Calculated properties

Calculations on orthorhombic ordered LaGe0.5Si1.5 in Imm2 with r²SCAN yield a ρλ figure of merit along the worst transport axis of 16.3 ×10⁻¹⁶ Ω m².
With r2SCAN+U shifted to the HSE06 gap, we obtain for cubic UVF6 in Fm-3m a static refractive index n(0) of 1.59, an optical permittivity ε_opt of 2.54, a RI at 589 nm of 2.54, a threshold energy for direct absorption of 1 per micrometer of 2.09 eV, a calculated onset–gap separation (E_onset − E_gap) of 0.02 eV and a threshold energy for direct absorption of 10 per micrometer of 2.13 eV.
With r2SCAN+rVV10, we obtain for B1 gadolinium arsenide an interband part of Im ε(ω) at a photon energy of 0.5 eV of 0.67, an interband part of Im ε(ω) at a photon energy of 0.75 eV of 5.8, an interband part of Im ε(ω) at a photon energy of 1 eV of 11, an interband part of Im ε(ω) at a photon energy of 1.25 eV of 11, an interband part of Im ε(ω) at a photon energy of 1.5 eV of 13 and an interband part of Im ε(ω) at a photon energy of 2 eV of 10.
With r2SCAN+rVV10, we obtain for monoclinic SrHfBr6 in C2/m an absolute value of eQV_zz/h at the hafnium nucleus of 134 MHz and a highest NQR transition frequency for Hf of 27.7 MHz.
With r2SCAN+U+rVV10, we obtain for rhombohedral Tl2Cu3(AsF6)F6 in R-3m a J_s of 0.083 T and a P(E_F) of -100 %.
Calculations on rhombohedral La2Y2In in R-3m with r²SCAN yield an intensity reflection coefficient at 450 nm of 64 %, an intensity reflection coefficient at 550 nm of 64 %, an intensity reflection coefficient at 633 nm of 64 % and an intensity reflection coefficient at 650 nm of 63 %.
Calculations on Co4Ta2O9 in P-3c1 with r2SCAN+U yield a DOS effective mass m_d* of the conduction band of 20 m_e, an effective density of states at the conduction band edge at 300 K of 2.3e+21 cm^-3, a gap to the next-higher conduction band in the same spin channel of 0.00 eV, an effective hole mass of 22 m_e, a hole DOS effective mass of 23 m_e and an effective DOS N_v (T = 300 K) of 2.7e+21 cm^-3.
Calculations on monoclinic Tl2GeCl4F2 in C2/m with r2SCAN+rVV10 yield an enthalpy of formation of -1.59 eV atom⁻¹.
Calculations on K2TlCu2Cl6 in P-1 with HSE06 yield a calculated band gap in one spin channel of 4.75 eV.
With r²SCAN, we obtain for tetragonal La2Pt3Al4Si in P-4m2 a volume of 19.5 Å3/atom.
Calculations on cubic Ta4Fe7Ge6 in Im-3m with r²SCAN yield an average QTAIM atomic volume of Ta of 14.3 Å³, an average QTAIM atomic volume of Fe of 11.8 Å³ and an average QTAIM atomic volume of Ge of 15.8 Å³.
With r²SCAN, we obtain for tetragonal Sc4Mg3Au in P4/mmm a spectral width of the hyperbolic regime of 0.00 eV and an average interband contribution to Im(ε) in the 800–2500 nm range of 24.
Calculations on tetragonal CaInP in P4/nmm with r2SCAN+rVV10 yield a minimum In–P interatomic distance of 2.45 Å and a minimum Ca–P interatomic distance of 2.89 Å.
Calculations on orthorhombic EuAuIn2 in Cmcm with r²SCAN yield a perceptual lightness L* of 80, a CIELAB a* of -1, a color parameter b* of -1 and a C* value in CIELAB color space of 1.
With r²SCAN, we obtain for tetragonal Nb2Rh9Pd in P4/mmm a Nb 4d PDOS at E_F (states/eV/Nb atom) of 0.42, a Rh 4d PDOS at E_F (states/eV/Rh atom) of 0.76 and a Pd 4d PDOS at E_F (states/eV/Pd atom) of 0.73.
Calculations on Ba2AuSn2 in C2/m with r²SCAN yield a density of states at the Fermi energy of 0.65 per eV per atom.
With r2SCAN + SOC, we obtain for rhombohedral RbInI4 in R3c a hole-band spin splitting of 0.00 meV and a spin splitting of the conduction band of 0.00 meV.
With r²SCAN, we obtain for rhombohedral Ag2TiTeO6 in R3 a pressure derivative of the band gap of -14.2 meV/GPa, a calculated dE_g/d ln V of 1.48 eV, a calculated change in the smallest direct energy gap per unit volumetric strain of 1.57 eV and a bulk modulus of 104 GPa.
Calculations on the 197Au Mössbauer effect in cubic ScMgPtAu in F-43m with r²SCAN yield an Au quadrupole splitting of 0.00 mm/s.
With r²SCAN, we obtain for orthorhombic Mg2Ir3Si in Cmmm an average Bader charge of Mg of 1.62 e, an average Bader charge of Ir of -1.51 e and an average Bader charge of Si of 1.28 e.
Calculations on PtCuZn in Imm2 with r²SCAN yield a volume of 13.5 Å3/atom.
Calculations on monoclinic Y3Cu2Ge4 in C2/m with r²SCAN yield an Y 4d PDOS at E_F (states/eV/Y atom) of 0.78, a Cu 3d PDOS at E_F (states/eV/Cu atom) of 0.080, a Ge 4s PDOS at E_F (states/eV/Ge atom) of 0.019 and a Ge 4p PDOS at E_F (states/eV/Ge atom) of 0.14.
Calculations on rhombohedral K2BeSnCl6 in R3 with r2SCAN+rVV10 shifted to the HSE06 gap yield an ordinary-ray index of refraction at a wavelength of 589 nm of 1.72 and a refractive index n in the crystallographic c direction at λ = 589 nm of 1.67.
Calculations on monoclinic Na2Mn3PuS6 in C2/m with r²SCAN yield a volume of 19.4 Å3/atom.